{"formula": "Ba3TaAs3O (001)", "sg": "Pnma, orthorhombic", "case": "Ba3As termination above 2 As", "xc": "r2SCAN+rVV10", "tensile surface stress averaged over directions [N/m]": 0.6}
{"formula": "CaZr2TeO8", "sg": "Cmmm, orthorhombic", "case": "V_O defect, 4i position, fractional coordinates 0, 0.32, 0", "xc": "DD-RSH-CAM", "remark": "further charges may be stable", "transition level above valence band (+2/0) [eV]": 4.10, "transition level below conduction band (+2/0) [eV]": 1.36}
{"formula": "ordered Ga0.875Al0.125As", "sg": "F-43m, cubic", "case": "As_Al defect", "xc": "HSE", "remark": "further charges may be stable", "zero phonon line (electron capture at charge +2) [eV]": 0.93, "relaxation energy (electron capture at charge +2) [eV]": 0.18, "mean phonon energy (electron capture at charge +2) [meV]": 25, "lower bound on the Huang Rhys factor (electron capture at charge +2)": 7.0, "classical barrier to nonradiative capture (electron capture at charge +2) [eV]": 0.81, "emission peak if radiative (electron capture at charge +2) [eV]": 0.75}
{"formula": "CdGaPS", "sg": "R3m, rhombohedral", "case": "Ga_Cd defect, growth conditions giving the lowest defect formation energy", "xc": "r2SCAN with HSE06 band edges", "formation energy with Fermi level at valence band top (charge +1) [eV]": -1.21, "formation energy with Fermi level at valence band top (charge 0) [eV]": 0.90, "formation energy with Fermi level at valence band top (charge -1) [eV]": 3.43}